At the DFT-HSE06 level, Mg on Si's site in β-Si3N4 (P63/m) (charge 0, spin 1, about Cs symmetry, nucleus: N with 3 Si at 1.74 to 1.77 Å, 2.84 Å from the atom with the most spin, mean of 2 alike) shows a principal component of A(¹⁴N) with the smallest absolute value of 0.58 MHz, an intermediate-magnitude principal value of the ¹⁴N hyperfine tensor of 0.63 MHz, a largest-magnitude principal value of the ¹⁴N hyperfine tensor of 8.16 MHz and a core polarisation term of the ¹⁴N isotropic HFCC of -2.43 MHz.